Calculated properties

- CuInTe2 (I-42d), Cd atom occupying an In lattice site (CdIn), on 1 of 8 sublattice sites: r²SCAN average nearest-neighbor distance at the 4-coordinate dopant site 2.821 Å, lattice volume change on a per-atom basis -0.410 %
- Ba3SiO (I4/mcm): SG4 cell volume per atom 29 Å³ per atom